DFT results

Compound & Space group & Theory & Remark & Result \\
\hline
Ba2MgTeO6 & Fm-3m & OFR2 & doubtful & directionally averaged hole effective mass (harmonic mean) 1.209 m₀ \\
SnSi4C5 & Imm2 & GFN1-xTB (tight binding) & doubtful & directionally averaged hole effective mass (harmonic mean) 0.867 m₀ \\
PbMgCd$_2$Zn$_2$Se$_6$ & Cm, monoclinic & HLE16 & doubtful & directionally averaged hole effective mass (harmonic mean) 2.697 m₀ \\
KNa5H4F2 & Cm & r2SCAN+D3(BJ) & doubtful & directionally averaged hole effective mass (harmonic mean) 2.805 m₀ \\
Ag$_2$CaSnS$_4$ & I-42m, tetragonal & GGA-PBEsol & doubtful & directionally averaged hole effective mass (harmonic mean) 0.709 m₀ \\
Na2GaI3 & Immm & TASK & - & directionally averaged hole effective mass (harmonic mean) 0.636 m₀ \\
SrPbF$_6$ & Fm-3m, cubic & GGA-PBEsol & doubtful & directionally averaged hole effective mass (harmonic mean) 5.629 m₀ \\
LiNa$_2$BiBr$_6$ & R3, rhombohedral & PBEsol+D3(BJ) & - & directionally averaged hole effective mass (harmonic mean) 2.715 m₀ \\
Ga$_4$Se$_3$S$_5$ & P1, triclinic & MS0 & - & directionally averaged hole effective mass (harmonic mean) 1.334 m₀ \\
Ag$_2$HgSiSSe$_3$ & Cm, monoclinic & TPSS & doubtful: the gap is so narrow that the bands may be inverted & directionally averaged hole effective mass (harmonic mean) 0.715 m₀ \\
CdHg$_2$Zn$_3$Te$_6$ & Pmm2, orthorhombic & r²SCAN & - & directionally averaged hole effective mass (harmonic mean) 0.145 m₀ \\
K2InBiI5Br & P1 & GGA-PBEsol & - & directionally averaged hole effective mass (harmonic mean) 0.206 m₀; G$_{VRH}$ 4.21 GPa; polycrystalline Young's modulus (Hill) 11.46 GPa; highest phonon frequency at q = 0 for the cell used in the calculation 118.0 cm⁻¹; ΔE$_{mix}$ vs. R3 K$_2$InBiBr$_6$ and R3 K$_2$InBiI$_6$ 1.381 meV/atom; Poisson's ratio from the Hill-averaged bulk and shear moduli 0.361 \\